According to r2SCAN+rVV10, the reaction [C7H17NO2Si]H* + Ru(EtCp)2 → [C7H17NO2Si]Ru(EtCp)* + EtCpH (Ru(EtCp)2 = bis(ethylcyclopentadienyl)ruthenium) at a full inhibitor layer of (3-aminopropyl)triethoxysilane (bound by APTES + H* → SiC7H18NO2* + C2H6O; 1.4 per nm²), less one molecule per cell, on amorphous SiO2 with 4.1 OH per nm² (1.45 nm² cell) (remark: an unconfirmed saddle; one patch of a glass that a learned potential made; the slab has a lower form) has a length of the reacting H–C bond in the transition-state structure of 1.26 Å, a length of the reacting Ru–N bond in the transition-state structure of 2.10 Å, a length of the reacting N–H bond in the transition-state structure of 1.46 Å, a reacting ruthenium–carbon distance at the transition state, shortest of 5 of 2.15 Å and a d(Ru–C)_TS, longest of 5 reacting pairs of 2.91 Å.